First-principles data

Compound  Symmetry  Case  Functional  Lattice parameter a [angstrom]  Length of lattice vector b [angstrom]  Cell parameter along the c axis [angstrom]  Calculated density [g/cm³]  ⟨dNN⟩ [angstrom]  Shortest Ni–X distance (X in the first shell) [angstrom]
PdNi2  No. 15  +0.8% biaxial strain in the (010) plane  DFT (PBEsol)  4.488  7.620  4.494  10.29  2.491  2.478